Calculated properties

r2SCAN meta-GGA gives the (11-20) face of trigonal AcCuO6Te [P312, #149] (film thickness 7.8 Å) an electron work function of 6.38 eV. WC predicts that the (11-20) surface of TaNiCu [P-6m2] (6.2 Å film) (remark: doubtful: it includes the strain energy of another functional's geometry) has a surface energy per unit area of 2.97 J m⁻². MACE-MPA-0 (machine-learned potential) gives P on the S site (6-fold site) in monoclinic BiS4ScTl2 [P2/m, #10] (sublattice concentration 1/16) a substitutional energy of 1.63 eV. r2SCAN meta-GGA predicts that a neutral Al-on-Cr antisite in CrFe2Al [P4/mmm] (32-atom cell, from the pure elements) (remark: doubtful: the cells may be in different spin or electronic states, so their differences needn't come from the stated change) has a ΔEf of -1.81 eV. GGA-PBEsol gives the (010) face of monoclinic Ag3Al3Co2 [Cm, #8] (film thickness 7.2 Å) a near-Fermi-level density of states (DOS, window half-width ≈ 0.2 eV) of 0.652 states/eV per atom, a spin polarization ratio near the Fermi energy of -26.05 % and a largest on-site spin moment of 1.582 μ_B. SG4 gives neutral antisite S on the As sublattice (site 1 of 2) in monoclinic As3PS2Sc6 [C2/m, #12] (36-atom host supercell) a near-Fermi-level density of states (DOS, window half-width ≈ 0.4 eV) of 0.330 states/eV per atom. optPBE-vdW predicts that the (100) face of orthorhombic GeMgSr [Pnma, #62] (film thickness 7.8 Å) (remark: doubtful: it includes the strain energy of another functional's geometry) has a surface energy per unit area of 1.01 J m⁻². vdW-DF2 gives a neutral native Se interstitial in rhombohedral Cr3GaSe8Ti [R3m, #160] (26-atom host supercell) a total spin moment ms of the cell of 17.92 μ_B and a largest on-site spin moment of 2.858 μ_B. r2SCAN+D4 predicts that a neutral O vacancy (site 2 of 5) in Cd5B3O9Cl [Cm] (36-atom cell, from the pure elements) (remark: doubtful: it includes the strain energy of another functional's geometry) has a ΔEf of 5.08 eV. optB88-vdW predicts that Ge substituting for Al (site 2 of 4) in In3GaAl4P8 [P3m1] (1 in 12) (remark: doubtful: it includes the strain energy of another functional's geometry) has a substitutional energy of 2.04 eV. r2SCAN+SOC predicts that the (11-20) face of rhombohedral C4MoTi2V [R3m, #160] (film thickness 7.5 Å) (remark: doubtful: it includes the strain energy of another functional's geometry) has a surface energy per unit area of 3.20 J m⁻². MS-PBEl predicts that P on the C site (site 2 of 4) in triclinic C7Hf5Ti2 [P-1, #2] (sublattice concentration 1/14) (remark: doubtful: it includes the strain energy of another functional's geometry) has a substitutional energy of 0.89 eV. MACE-MPA-0 (machine-learned potential) gives a neutral Sb vacancy (next to 2 Pd) in Ca2Pd3Sb4 [I4/mmm] (36-atom cell, from the pure elements) a ΔEf of 0.91 eV. r2SCAN meta-GGA predicts that P on the S site in triclinic C4HgN4S4Zn [P1, #1] (sublattice concentration 1/8) has a substitutional energy of 1.48 eV. r2SCAN meta-GGA gives neutral F at an interstitial site in orthorhombic O6ScY3 [Cmc21, #36] (40-atom host supercell) a calculated largest Eg near the Fermi energy of 4.453 eV and a calculated occupied-unoccupied gap of 0.000 eV. r2SCAN meta-GGA predicts that the (111) surface of Cs2ZrCl6 [Fm-3m] (12.0 Å film) has a CBM depth below vacuum of 2.97 eV.